Mg3Zn5O8 in Pm by SevenNet-l3i5 (machine-learned potential) → average volume per atom 12.3 A^3/atom
Sn2ZrF8 in C2/m, nanosheet, 1-layer by SCAN+rVV10 (remark: doubtful: it includes the strain energy of another functional's geometry) → E_form -3.09 eV/atom
In4AlP2Sb3 in Cm by HSE06 → computed E_gap 0.53 eV
Zr2MoGe6 in C222 by PET-OMAD-S (machine-learned potential) → Hill-averaged shear modulus G_H 88.09 GPa, Young's modulus (Voigt–Reuss–Hill average) 215.2 GPa, Poisson's ratio (Hill) 0.222, isotropic aggregate V_P 5.572 km/s, speed of sound (shear waves, polycrystal) 3.332 km/s, Debye temperature derived from elastic moduli 430.3 K
CdHg3STe3 in Amm2, Cl(S), 1 out of 4 by r²SCAN → ΔE_sub -0.22 eV
HfZrBr4Cl2 in C2 by HSE03 → computed E_gap 0.39 eV
Nb5SnGe2 in Fmmm, neutral Sn(i), 32 atoms per supercell, pure elements as reference by PET-OMAD-S (machine-learned potential) → formation enthalpy 4.48 eV
TmNiSb in F-43m, (110) surface, 4.4 Å film by PBEsol → vacuum work function 3.10 eV